Simulation summary

r2SCAN-D4//ωB97X-D3(BJ) gives the gas-phase dissociative ionization e⁻ + ZrCl4(SMe2) → ZrCl3(SMe2) + Cl⁺ + 2 e⁻ (remark: not checked against measurements) a thermodynamic threshold energy at 0 K of 17.77 eV. ωB97M-V//ωB97X-D3(BJ) predicts that the reaction HfCl(OH)2(g) + e⁻ → HfCl(OH)⁺(g) + OH(g) + 2e⁻ (remark: not checked against measurements) has a thermodynamic threshold energy at 0 K of 12.62 eV. r2SCAN-D4//ωB97X-D3(BJ) predicts that electron-induced heterolytic cleavage of an isolated SnCl3(NiPr2) molecule into Cl⁻ and the ion–neutral complex SnCl2(NiPr2)⁺ (remark: not checked against measurements) has a thermodynamic threshold energy at 0 K of 5.41 eV. r2SCAN-D4//ωB97X-D3(BJ) predicts that the gas-phase dissociative ionization e⁻ + Ga(CH2tBu)Cl2 → Ga(CH2tBu)Cl + Cl⁺ + 2 e⁻ (remark: not checked against measurements) has a thermodynamic threshold energy at 0 K of 17.34 eV. B2GP-PLYP-D3(BJ)//ωB97X-D3(BJ) predicts that the gas-phase ion-pair formation e⁻ + SbOCl2 → SbOCl⁺ + Cl⁻ + e⁻ (remark: not checked against measurements) has a thermodynamic threshold energy at 0 K of 8.11 eV. CCSD(T)//ωB97X-D3(BJ) gives the gas-phase dissociative ionization e⁻ + SMe → H2CS + H⁺ + 2 e⁻ (parent molecule: methanethiyl radical) (remark: not checked against measurements) a thermodynamic threshold energy at 0 K of 15.77 eV. r2SCAN-D4//ωB97X-D3(BJ) gives the gas-phase DEA channel SiF2(NH3) + e⁻ → SiF2⁻ + NH3 (remark: not checked against measurements) a thermodynamic threshold energy at 0 K of 0.23 eV. r2SCAN-D4//ωB97X-D3(BJ) predicts that the gas-phase dissociative electron attachment e⁻ + AlMeCl → AlMe + Cl⁻ (remark: not checked against measurements) has a thermodynamic threshold energy at 0 K of 0.37 eV. ωB97M-V//ωB97X-D3(BJ) predicts that the gas-phase dissociative ionization e⁻ + Ga(MeCp)Me → GaMe⁺ + MeCp + 2 e⁻ (remark: not checked against measurements) has a thermodynamic threshold energy at 0 K of 8.92 eV. ωB97M-V//ωB97X-D3(BJ) gives gas-phase negative ion formation via e⁻ + SiH2(NiPr2) → SiH(NiPr2)⁻ + H (remark: not checked against measurements) a thermodynamic threshold energy at 0 K of 2.03 eV. r2SCAN-D4//ωB97X-D3(BJ) gives the gas-phase dissociative ionization e⁻ + PdCl2(PMe3) → PdCl(PMe3)⁺ + Cl + 2 e⁻ (remark: not checked against measurements) a thermodynamic threshold energy at 0 K of 10.59 eV. PBE0-D3(BJ)//ωB97X-D3(BJ) predicts that the gas-phase dissociative ionization e⁻ + Ta(NtBu)(NH2)3 → Ta(NH2)3⁺ + NtBu + 2 e⁻ (remark: not checked against measurements) has a thermodynamic threshold energy at 0 K of 11.54 eV.